First-principles data

Compound  Symmetry  System  Functional  Result
trigonal PbCdSnH$_{2}$  P3m1  -  MACE-MPA-0 (machine-learned potential)  lowest zone-center optical phonon frequency (negative if imaginary) -271.4 cm^-1
trigonal Ge$_{5}$Si  P3m1  +1% (0001) biaxial strain  mBJ  calculated smallest valence-to-conduction band gap at the same k-point 0.859 eV